DFT results

We ran r2SCAN+rVV10 on silver bismuth selenide (AgBiSe₃) in Cmcm, No. 63 and found that its mean on site force constant (Ag) is 51 N/m, its mean on site force constant (Bi) is 58 N/m and its mean on site force constant (Se) is 79 N/m. When BaRuTeO₆ in P312, No. 149 is calculated with r²SCAN, the mean on site force constant (Ba) is 79 N/m, the mean on site force constant (Ru) is 529 N/m, the mean on site force constant (Te) is 638 N/m and the mean on site force constant (O) is 211 N/m.